Simulation summary

Ni<sub>3</sub>Al<sub>3</sub>Ge<sub>4</sub> (space group No. 229) by r2SCAN => net magnetic moment μ 0.0 μB/atom
Cs<sub>3</sub>Au<sub>3</sub>Bi<sub>2</sub> (space group No. 63) by r2SCAN => net magnetic moment μ 0.0 μB/atom